Simulation summary

1. gaseous CoH(CO)⁺, cation of: carbonylhydridocobalt: ωB97M-V//ωB97X-D3(BJ) (remark: a ground state's spin is unsure) ground-state spin multiplicity 4
2. gaseous MoH(CO)3⁺, cation of: tricarbonylhydridomolybdenum: ωB97M-V//ωB97X-D3(BJ) ground-state spin multiplicity 1
3. gaseous V(OiPr)3, name: triisopropoxovanadium: ωB97M-V//ωB97X-D3(BJ) ground-state spin multiplicity 3
4. gaseous Ga(dmamp), dmamp: 1-dimethylamino-2-methyl-2-propoxo: ωB97M-V//PBE0-D3(BJ) ground-state spin multiplicity 1
5. gaseous CF3OO⁺, in loosely held pieces, cation of: trifluoromethylperoxyl radical: ωB97M-V//ωB97X-D3(BJ) ground-state spin multiplicity 3
6. gaseous As(vinyl), name: vinylarsenic: ωB97M-V//ωB97X-D3(BJ) ground-state spin multiplicity 3
7. gaseous MoCp(allyl)(CO), name: (allyl)(carbonyl)(cyclopentadienyl)molybdenum: ωB97M-V//ωB97X-D3(BJ) (remark: a ground state's spin is unsure) ground-state spin multiplicity 1
8. gaseous Nb(NtBu)Cl, name: (tert-butylimido)chloroniobium: ωB97M-V//ωB97X-D3(BJ) ground-state spin multiplicity 3
9. gaseous Ir(Me-amd)(CO)2, Me-amd: N,N'-dimethylacetamidinate: ωB97M-V//PBE0-D3(BJ) ground-state spin multiplicity 1
10. gaseous MoMeF2⁻, anion of: difluoro(methyl)molybdenum: ωB97M-V//ωB97X-D3(BJ) ground-state spin multiplicity 5
11. gaseous MnI(CO)5: ωB97M-V//PBE0-D3(BJ) ground-state spin multiplicity 1
12. gaseous Ta(NMe2)3: ωB97M-V//PBE0-D3(BJ) ground-state spin multiplicity 1
13. gaseous PbEt3: ωB97M-V//PBE0-D3(BJ) ground-state spin multiplicity 2
14. gaseous CoI(CO)2: ωB97M-V//ωB97X-D3(BJ) ground-state spin multiplicity 3
15. gaseous GaH2(NMe3)⁻, anion of: dihydrido(trimethylamine)gallium: ωB97M-V//ωB97X-D3(BJ) ground-state spin multiplicity 1
16. gaseous ZrCp2Cl⁻, anion of: chlorobis(cyclopentadienyl)zirconium: ωB97M-V//ωB97X-D3(BJ) (remark: a ground state's spin is unsure) ground-state spin multiplicity 1